First-principles data

* Cu₂PtCo [I4/mmm]: DFT (r2SCAN) lattice constant a 3.647 angstrom, lattice constant c 7.592 angstrom, volumetric mass density 12.53 g/cc, nearest-neighbor distance averaged over all atoms 2.579 angstrom, separation of the closest pair of atoms 2.579 angstrom
* GaPt₂Ti [Pmmn]: DFT (r2SCAN) lattice constant a 4.620 angstrom, b-axis lattice constant 5.514 angstrom, lattice constant c 4.715 angstrom
* Cu3AsSe4 [I-42m]: DFT (r2SCAN) lattice constant a 5.565 angstrom, lattice constant c 11.07 angstrom; vs experiment: a = 5.57, c = 10.957 Å (tetragonal, sphalerite-like)
* SrMg5Ni2 [C2/m]: DFT (r2SCAN) lattice constant a 9.034 angstrom, lattice constant c 4.232 angstrom, volumetric mass density 3.140 g/cc, nearest-neighbor distance averaged over all atoms 2.698 angstrom, mean bond length at the Sr site for 20-fold coordination 3.713 angstrom
* PdPtTe₂Se₂ [Pc]: DFT (r2SCAN) lattice constant a 6.495 angstrom, b-axis lattice constant 6.418 angstrom, lattice constant c 6.410 angstrom
* AuTi₂ [I4/mmm]: DFT (r2SCAN) lattice constant a 3.014 angstrom, lattice constant c 11.22 angstrom
* ZnBeSi₂P₄ [Ama2]: DFT (r2SCAN) lattice constant a 7.394 angstrom, b-axis lattice constant 7.394 angstrom, lattice constant c 10.45 angstrom, volumetric mass density 2.957 g/cc, nearest-neighbor distance averaged over all atoms 2.202 angstrom, mean bond length at the Zn site for 4-fold coordination 2.294 angstrom
* AgFr₂SbCl₆ [Fm3̄m]: DFT (r2SCAN) lattice constant a 10.76 angstrom